WGeSi [I4mm] by r2SCAN => K$_0$ 211 GPa
TlTiSbO6 [P312] by r²SCAN+rVV10 => computed E$_{gap}$ 2.08 eV